At the DFT-r2SCAN level, MnAl7W12O48 (space group #1) shows a calculated density of 5.12 g/cm^3, an energy relative to competing phases of 19 meV/atom and a cohesive energy Ec of 6.37 eV/atom. According to r2SCAN+rVV10, Fe5B6 (space group #65) has a calculated density of 6.64 g/cm^3, an energy relative to competing phases of 53 meV/atom, a cohesive energy Ec of 5.88 eV/atom and a N(EF) of 0.46 per eV per atom. At the OFR2 level, Rh2Ge (space group #62) shows a calculated density of 11.21 g/cm^3 and a N(EF) of 0.81 per eV per atom. In the lab, it shows a density of 11.2 g/cm³ (PbCl2 type, X-ray). At the DFT-r2SCAN level, Gd8Lu7CrO24 (space group #2) shows a calculated density of 9.03 g/cm^3, an energy relative to competing phases of 54 meV/atom and a cohesive energy Ec of 7.01 eV/atom. According to r2SCAN+rVV10, MgCd24Be7Se32 (space group #215) has a calculated density of 5.42 g/cm^3, an energy relative to competing phases of 34 meV/atom and a cohesive energy Ec of 3.06 eV/atom. At the r2SCAN+U level, Cu3Mo2O8(OH)2 (space group #2) shows a calculated density of 4.36 g/cm^3 and an energy relative to competing phases of 0 meV/atom. In the lab, Cu3Mo2O8(OH)2 (lindgrenite, P21/c) shows a density of 4.26 g/cm³. According to DFT-r2SCAN, Co6Ga19 (space group C2/m) has a calculated density of 7.73 g/cm^3, an energy relative to competing phases of 65 meV/atom, a cohesive energy Ec of 3.41 eV/atom and a N(EF) of 0.26 per eV per atom. At the DFT-r2SCAN level, Er2NiCu (space group #38) shows a calculated density of 9.63 g/cm^3, an energy relative to competing phases of 2 meV/atom and a N(EF) of 0.54 per eV per atom. According to r2SCAN+rVV10, 2H-niobium disulphide (space group #194) has a calculated density of 4.37 g/cm^3 and an energy relative to competing phases of 1 meV/atom. When it is measured, the density is 4.41 g/cm³ (hexagonal). At the r2SCAN+rVV10 level, CdZn4Se5 (space group R3m) shows a calculated density of 5.42 g/cm^3, an energy relative to competing phases of 16 meV/atom and a cohesive energy Ec of 2.95 eV/atom. According to DFT-r2SCAN, MoCo2B4 (space group #71) has a calculated density of 7.53 g/cm^3, an energy relative to competing phases of 12 meV/atom, a cohesive energy Ec of 6.04 eV/atom and a N(EF) of 0.26 per eV per atom. At the DFT-r2SCAN level, CuPdAsSe2 (space group #36) shows a calculated density of 6.81 g/cm^3, an energy relative to competing phases of -4 meV/atom, a cohesive energy Ec of 3.50 eV/atom and a N(EF) of 0.35 per eV per atom. According to DFT-r2SCAN, LaIr2B2C (space group #139) has a calculated density of 11.74 g/cm^3, an energy relative to competing phases of 68 meV/atom, a cohesive energy Ec of 7.00 eV/atom and a N(EF) of 0.37 per eV per atom. At the DFT-r2SCAN level, V4GaC3 (space group #194) shows a calculated density of 6.22 g/cm^3, an energy relative to competing phases of 0 meV/atom, a cohesive energy Ec of 6.15 eV/atom and a N(EF) of 0.36 per eV per atom. At the DFT-r2SCAN level, HfZrMo4 (space group #216) shows a calculated density of 9.99 g/cm^3, an energy relative to competing phases of 1 meV/atom, a cohesive energy Ec of 5.91 eV/atom and a N(EF) of 0.49 per eV per atom. At the r2SCAN+U level, SrNi7Al16O32 (space group #5) shows a calculated density of 4.40 g/cm^3 and an energy relative to competing phases of 94 meV/atom.